* RuO adsorbate on the Al/Ru-terminated RuAl(110) facet: rev-vdW-DF2 (remark: some starts fell apart, so it may be short-lived) net adsorbate charge (Bader partitioning of the electron density) -0.67 e, Δφ on adsorption at 1.01 nm² per adsorbate 0.72 eV, highest adsorbate normal-mode frequency (harmonic approximation) 894 cm-1
* β-silicon nitride, C_Si-Mg_Si complex, most stable geometry for each charge state: HSE (remark: not checked against measurements) (0/-) acceptor level above the valence band 2.05 eV, pressure derivative of the (0/-1) level position above the valence-band maximum 17 meV/GPa, pressure coefficient of the (0/-1) transition level relative to the conduction band, as depth below the CBM -4 meV/GPa
* Si3H8_ad → SiH3SiH2SiH2_ad + H_ad on RhSi(011) (MnP-type, Si-terminated, axes b < a < c): RPBE//rev-vdW-DF2 (remark: it probably has a faster way to split; the reactant is unbound in this method, so this means little) E_TS − E_IS, with the adsorbed reactant as initial state 0.01 eV
* elementary step CH3CH2OH* → CH3CH2O* + H* on the Ru(0001) surface precovered by 3.1 Me-amd nm⁻², 1.59 nm² cell, Me-amd: N,N'-dimethylacetamidinate: harmonic transition-state theory on rev-vdW-DF2 (remark: this method missed its lab check on clean surfaces' barriers) decadic logarithm of the forward rate coefficient in s⁻¹ at 200 °C 6.2, decadic logarithm of the forward rate coefficient in s⁻¹ at 300 °C 7.2, decadic logarithm of the forward rate coefficient in s⁻¹ at 400 °C 7.9, log10 of the reverse reaction rate per site in s⁻¹ at unit coverages and 300 °C 5.7
* amorphous In-Zn oxide (In:Zn = 1:5), O atom (neighbours Zn at 1.99 Å (which has 4 O), Zn at 2.00 Å (4 O), In at 2.09 Å (4 O), In at 2.23 Å (5 O); 2.73 Å from the defect) at interstitial H (charge -1; as H on metal; nearest metals In at 1.8 Å, Zn at 2.7 Å, In at 2.8 Å, Zn at 2.9 Å and Zn at 2.9 Å): r2SCAN ΔSCF (remark: not checked against measurements; a learned potential made the glass; usually not the lowest form at this charge; includes a lasting rearrangement of the glass; without the cell's charged background, about 0.2 eV higher per unit of positive charge) O 1s binding energy relative to the average for oxygen in the defect-free film 0.36 eV
* NiSi [Pnma], dissolved Be, rich limits set by the pure elements or spontaneous vacancies, ignoring other compounds: optB86b-vdW on r2SCAN geometries (remark: not checked against measurements) equilibrium interstitial diffusion activation energy Q in the Ni-rich limit, measured from its lowest-energy site 3.20 eV, equilibrium interstitial diffusion activation energy Q in the Si-rich limit, measured from its lowest-energy site 2.22 eV
* the gas-phase dissociative ionization e⁻ + HfCl4(PH3) → HfCl3(PH3) + Cl⁺ + 2 e⁻: CCSD(T)//ωB97X-D3(BJ) (remark: not checked against measurements) thermodynamic energy threshold E_thr at 0 K 17.99 eV
* gaseous PH(NEtMe)2, name: bis(ethylmethylamino)phosphine: CCSD(T)//ωB97X-D3(BJ) (remark: not checked against measurements) vertical ionisation energy (VIE) 7.93 eV, ionization energy (adiabatic) 7.26 eV
* exit-channel complex of the gas-phase RuCl2(CO)3 + SiCl3 → RuCl(CO)3 + SiCl4 abstraction, spin multiplicity 2: ωB97X-D3(BJ) entropy difference ΔS vs. free reactants (298 K, 1 bar) -171.5 J/(mol K), Hirshfeld charge of the first reactant fragment -0.14 e, net spin population (α − β) on the first reactant moiety 0.99
* Mo3Al intermetallic [Pm-3n, cubic], freestanding nanowire (growth direction [100], diameter 0.56 nm), 8 atoms/cell, cell formula Al2Mo6: r²SCAN (remark: another spin state competes) Fermi-level DOS per atom 0.665 states/(eV atom)
* aminated monoclinic HfO2(001), with 3.8 bridging NH2 and 3.8 bridging OH per nm², then modified (NH2 replaced by Cl: 3.8 per nm²), recoil ejection of HfCl from the surface, kick along the outward normal to the group HfCl as a whole with ligands that it shared with its neighbours, which has 5 Hf-O and 1 Cl-Hf bonds to the surface and whose Hf lies 2.26 Å below the highest atom, 1.06 nm² cell at 0 K: r2SCAN+rVV10 on r2SCAN geometries (remark: not checked against measurements) unrelaxed binding energy of HfCl (cost of removal as a neutral unit, all atoms fixed) 20.44 eV
* SnF4 (001) surface, reaction Sn* + 4 F* + 3 HBr(g) → Sn vacancy + SnFBr3(g) + 3 HF(g) at a top Sn atom (originally bonded to 6 F), 1.65 nm² slab cell: r2SCAN+rVV10 (remark: this method missed its lab check on which materials etch) overall reaction energy per atom removed 2.89 eV
* OH-terminated α-cristobalite SiO2(101) bearing 4.9 single Si–OH groups per square nanometer, Hf atom (in C6H16HfN2O; bonded to O and 2 N, and to 2 O of the surface) of the adsorbed product of the step O-Hf(NEtMe)3* + O → O-HfO(NEtMe)2* + NEtMe (earlier: Hf(NEtMe)4 binds at O-H and loses NEtMe as HNEtMe), at a coverage of 0.61/nm²: r2SCAN ΔSCF on r2SCAN+rVV10 geometries (remark: not checked against measurements; the product may have lower forms; less sure for a transition metal in a compound) chemical shift of the Hf 4f7/2 binding energy relative to hafnium bonded to 4 nitrogen atoms in gaseous tetrakis(ethylmethylamido)hafnium 1.28 eV, initial-state Hf 4f7/2 CLS referenced to Hf bonded to 4 N in Hf(NEtMe)4 vapor 1.46 eV, final-state relaxation contribution to the Hf 4f7/2 XPS shift relative to Hf bonded to 4 N in the gas-phase Hf(NEtMe)4 molecule -0.18 eV
* zinc-blende boron nitride, N_B, charge +1, spin 1/2, about C3v symmetry, nucleus: N with 3 B at 1.51 Å, with the most spin: HSE principal component of A(¹⁴N) with the smallest absolute value 42.1 MHz, ¹⁴N A-tensor eigenvalue of intermediate magnitude 42.1 MHz, largest-magnitude principal component of the nitrogen-14 hyperfine interaction 139 MHz, core-polarization correction to the ¹⁴N Fermi-contact hyperfine coupling -31.8 MHz
* (2×1)-reconstructed Ge(100) with one H on every dimer atom after H→Br exchange of 6.3 per nm², removal of one surface atom as GeBr4(g), 1.28 nm² slab cell: r2SCAN+rVV10 (remark: not checked against measurements; an upper bound) energy of removal at the most favourable site found, using surface ligands where any are needed 4.89 eV
* initially bare Nb(110), after adsorbing 4.3 F per nm², reaction F(g) → F(surface), 0.92 nm² cell: rev-vdW-DF2//r2SCAN+rVV10 (remark: r2SCAN+rVV10 missed its lab check) coverage-averaged reaction energy, 0 → this coverage -5.94 eV